PET-OMat-S (machine-learned potential) gives Pd2Co3 (No. 166) (+0.8% equibiaxial strain in (001)) an energy relative to the unstrained cell of 1.886 meV/atom and a mean in-plane stress, positive in tension of 2.881 GPa.